Calculated properties

DFT-PBEsol run on L12 Al3Sc (Pm-3m), Ga on Al's site (remark: not checked against measurements) finished: trace of the relaxation volume tensor = -1.0 Å3, biaxial strain coefficient of the defect formation energy ((001) plane, tensile positive), lowest value over all orientations = 8 meV/%, (dE_f/dε_∥)_max over orientations, (001) biaxial strain, tension positive = 11 meV/%, minimum ∂E_form/∂ε over orientations, uniaxial tension along [100] with lateral relaxation = 2 meV/%, strain derivative of the defect formation energy for uniaxial stress along [100] (tensile strain positive), maximum over defect orientations = 4 meV/%
r2SCAN+rVV10//rev-vdW-DF2 run on the reaction SiH3CH3* → SiH2CH3* + H* on Ni-terminated δ-Ni2Si(100) (axes b < a < c) (remark: not checked against measurements) finished: reaction energy at infinite separation of the adsorbed species = -0.55 eV
PBE0-D3(BJ)//ωB97X-D3(BJ) run on gaseous Ni(NH3), name: amminenickel (remark: not checked against measurements; a ground state's spin is unsure; not a one-electron transition, so may not be a spectrum's first strong band) finished: vertical IP = 5.82 eV, EA_v = 0.35 eV
r2SCAN on r2SCAN+rVV10 geometries run on bare monoclinic HfO2(001), surface Hf atom (bonded to 6 O; 0.9 Å below the adsorbate-free surface's top heavy atom) beside reacted H2S (split into SH (on Hf) and H (on O)), coverage 0.95 per nm² (remark: the surface is metastable, as it has a lower form; other products may be lower) finished: Bader charge on Hf in the ground state = 2.65 e, Bader charge of Hf with the core hole (hole charge included) = 2.79 e
HSE06-D3(BJ)//r2SCAN+rVV10 run on a-SiO2 (4.1 OH/nm²), reaction Ru(tmm)(CO)3 → Ru(tmm)(CO)2* + CO (Ru(tmm)(CO)3 = tricarbonyl(trimethylenemethane)ruthenium) at a full inhibitor layer of benzotriazole (bound by benzotriazole + OH* → C6H4N3* + H2O; 2.1 per nm²), less one molecule per cell,, lateral cell area: 1.45 nm² (remark: not checked against measurements; a lower path may exist; from a constrained structure, not a true saddle; one patch of a glass that a learned potential made; the reference layer relaxed to a lower form; the slab has a lower form) finished: saddle-point energy relative to the isolated reactants = 1.45 eV, transition-state energy relative to the adsorbed state = 2.22 eV, inhibitor-induced shift in transition-state energy (inhibited minus uninhibited surface, each at its best site) = 0.50 eV
PBE0-D3(BJ) run on gaseous PdI2 finished: electric dipole moment = 2.26 D, HOMO eigenvalue = -7.06 eV, calculated ΔE_HOMO-LUMO = 2.73 eV, E_ZPE = 3.2 kJ mol⁻¹, S°(298 K) = 334 J/(mol K), wavenumber of the strongest IR-active mode in the harmonic approximation = 227 1/cm
DFT-PBEsol run on 4H-SiC (P63mc, hexagonal), interstitial Mn (Mn_{i}), minimum-energy geometry along the jump path (remark: not checked against measurements) finished: relaxation volume at charge +2, Fermi level at the top of the valence band = 11.4 Å3, defect relaxation volume in charge state +2 at E_F = E_CBM = 11.8 Å3
r2SCAN ΔSCF run on amorphous InGaZnO_x (In/Ga/Zn molar ratio 4/2/3), In atom (with a share of the trapped electrons; neighbours O at 2.12, 2.20, 2.21, 2.23 and 2.29 Å; nearest metal In at 2.81 Å; 2.09 Å from the defect) at an O vacancy (charge 0; the missing O was bonded to 3 In; nearest metals In at 1.5 Å, In at 2.1 Å, In at 2.5 Å, Zn at 2.8 Å and Zn at 3.3 Å) (remark: not checked against measurements; a learned potential made the glass) finished: In 3d XPS binding energy shift vs. the mean over In atoms in the defect-free film = -0.46 eV
PBE0-D3(BJ)//ωB97X-D3(BJ) run on the gas-phase dissociation InCl3(NCMe) → InCl3 + MeCN, NCMe: acetonitrile (remark: not checked against measurements) finished: BDE(0 K) = 0.92 eV
B2GP-PLYP-D3(BJ)//ωB97X-D3(BJ) run on dissociative electron capture by gaseous LuCl3 to give LuCl2⁻ and atomic chlorine (remark: not checked against measurements) finished: thermochemical threshold E_th(0 K) = 3.41 eV
RPBE//rev-vdW-DF2 run on loss of one F atom from adsorbed AlF3 to the Mo(111) surface, leaving AlF2* and F* (remark: this method puts whole depositions too far uphill) finished: reaction energy at infinite separation of the adsorbed species = 0.44 eV
r2SCAN+rVV10//rev-vdW-DF2 run on loss of one N atom from adsorbed NH2N to the Cu(111) surface, leaving NH2* and N* (remark: the same calculation in rev-vdW-DF2 missed its lab check) finished: transition-state energy relative to the adsorbed reactant = 1.27 eV